Pb2SnTiO6 (lead tin titanium oxide) (#160) was studied in r2SCAN, where its hole effective mass (harmonic mean over directions) equals 0.771 m0.